First-principles data

CH$_{2}$CCH$_{2}$* + O* -> CH$_{2}$CCH* + OH* on Ru (10$\bar{1}$1) | RPBE//rev-vdW-DF2 (remark: not checked against measurements) | reaction energy with each species adsorbed separately: 0.12 eV